DFT results

Q: What does r2SCAN shifted to the HSE06 gap give for Sm5Ir2O12 (space group C2/m)?
A: The refractive index along the b axis at 589 nm is 0.40, the refractive index at 589 nm at 11° to the c axis is 2.05 and the index of refraction at 589 nm along a principal axis tilted 28° from a is 2.28.

Q: What does r2SCAN+rVV10 shifted to the HSE06 gap give for C32H16Cl2GeN8 (space group P-1)?
A: The n at 589 nm is 0.77.

Q: What does r2SCAN+U+rVV10 shifted to the HSE06 gap give for NiPdI4 (space group C2/m)?
A: The refractive index at 589 nm nearly normal to the ab plane is 1.68, the index of refraction at 589 nm along a principal axis tilted 3° from a is 2.98 and the refractive index along the b axis at 589 nm is 3.43.

Q: What does r2SCAN+U shifted to the HSE06 gap give for Co2Ti3P6TeO24 (space group R3)?
A: The n at 589 nm is 1.39.